## H-Si(100) surface (2×1, 1 H on each dimer atom), etch step (*Si)2(*SiH)SiH + HCl(g) → (*Si)(*SiH)SiHCl + *SiH (HCl breaking the Si-Si back bond; biaxially strained by +2%), 1.23 nm² surface cell
HSE06-D3(BJ)//r²SCAN+rVV10 with a CCSD(T) cluster correction results
remark: not checked against measurements
pre-reaction adsorption energy (negative = favorable): -0.19 eV
energy of the product state with respect to the non-interacting reactants: -0.27 eV

## α-cristobalite SiO2(101) with 4.9 Q3 silanols per nm², etch step (*CH2)(*O)2SiF + H(g) → (*O)2SiF• + *CH3 (H• breaking the Si-C back bond, from the C side; CH2 in place of one of the site's O neighbours), 1.63 nm² surface cell
ωB97M-V//r²SCAN+rVV10 results
remark: not checked against measurements
pre-reaction adsorption energy, negative for a bound state: 0.05 eV

## Si(001)-(2×1):Cl with a single Ge atom directly beneath the reaction site, reaction SiH4(g) + Cl* → H* + SiH3Cl(g) (exchange with a surface group; the two bonds swap partners) at a surface Si atom, 2.36 nm² surface cell
ωB97M-V//r²SCAN+rVV10 results
remark: not checked against measurements
adsorption energy prior to reaction, negative for binding: -0.15 eV
net reaction energy including product desorption, from separated reactants to separated products: -0.01 eV
product-complex energy relative to the separated reactants (products adsorbed, not yet desorbed): -0.08 eV